Crystal, Case, Method, ∫(ρ↑ − ρ↓) dV over the atom's Voronoi cell [electrons], Spin-up minus spin-down p occupation in the atom's PAW sphere [electrons], d contribution to the site's PAW-sphere spin magnetisation [electrons]
diamond cubic silicon, "Sn_Si-Zn_Si, charge -1, spin 1/2, about C3v symmetry, nucleus: Si with 3 Si at 2.34 to 2.35 Å and 1 Sn at 2.53 Å, 2.53 Å from the atom with the most spin, mean of 3 alike", HSE06 hybrid DFT, 0.035, 0.010, 0.003